At the r2SCAN level, C4NbTa3 (space group I4/mmm, no. 139) (remark: without LO-TO splitting) shows an ω_max(Γ) of 619 cm⁻¹. At the r2SCAN level, hcp Cd (space group P63/mmc) (+3% shear strain between [0001] and [11-20]) (remark: without LO-TO splitting) shows an ω_max(Γ) of 91 cm⁻¹. According to PET-OMAD-S (machine-learned potential), B2 MoW (space group Pm-3m, no. 221) (remark: without LO-TO splitting) has an ω_max(Γ) of 179 cm⁻¹. At the PBEsol level, cristobalite-type BO4P (space group I-4, no. 82) (remark: without LO-TO splitting) shows an ω_max(Γ) of 1098 cm⁻¹.